| crystal | space group | case | theory | remark | highest-frequency Γ mode without LO–TO splitting [cm⁻¹] |
|---|---|---|---|---|---|
| In$_{2}$Al$_{2}$AsBi$_{3}$ | P$\bar{4}$m2 | - | r2SCAN | without LO-TO splitting | 303 |
| HfZr3Pd2 | P4mm | at 8 GPa | SevenNet-0 (machine-learned potential) | without LO-TO splitting | 213 |
| ordered In$_{0.6}$Al$_{0.4}$Sb$_{0.6}$As$_{0.4}$ | R3m | under 1.5 GPa pressure | r2SCAN | without LO-TO splitting | 357 |
| MgYCuZn | F$\bar{4}$3m | - | PET-MAD-S 1.6 (machine-learned potential) | without LO-TO splitting | 217 |
| IrB | P63/mmc | - | HSE06 | without LO-TO splitting | 656 |
| GaBAs$_{2}$ | R3m | - | HSE06 | without LO-TO splitting | 663 |
| ScInTe$_{2}$ | R$\bar{3}$m | - | PET-OMAD-S (machine-learned potential) | without LO-TO splitting | 248 |
| BaCa$_{2}$O$_{3}$ | Immm | - | r2SCAN | without LO-TO splitting | 397 |
| PdGeS4 | P2/m | on the lattice of PdGeSe4 | rVV10 | without LO-TO splitting | 301 |
| ordered Hg$_{0.75}$Cd$_{0.25}$S$_{0.25}$Se$_{0.75}$ | R3m | - | SevenNet-l3i5 (machine-learned potential) | without LO-TO splitting | 183 |
| MgAuZn$_{2}$ | I4/mmm | - | HSE06 | without LO-TO splitting | 261 |
| Ba$_{2}$NaIn | Fm$\bar{3}$m | - | PET-OMAD-S (machine-learned potential) | without LO-TO splitting | 123 |
| Mn$_{3}$Al | Fm$\bar{3}$m | - | SevenNet-0 (machine-learned potential) | not the ground state; without LO-TO splitting | 327 |
| Hf$_{2}$Zr$_{2}$CN$_{3}$ | Pmm2 | - | PBEsol | without LO-TO splitting | 606 |
| CdAs$_{2}$ | I4$_{1}$22 | - | PBEsol | without LO-TO splitting | 253 |
| ZrTiSi | I4/mmm | ε$_{biax}$ = +2.4% in the (001) plane, all other strains zero | r2SCAN | without LO-TO splitting | 323 |